Calculated properties

Formula & Symmetry & Method & Mean separation ⟨d⟩ between potassium and its 2 closest neighbors [Å] & Mean separation ⟨d⟩ between sodium and its 2 closest neighbors [Å] \\
\hline
K$_3$Na$_3$Sb$_2$O$_8$ & P2, no. 3 & DFT (PBEsol) & 2.525 & 2.382 \\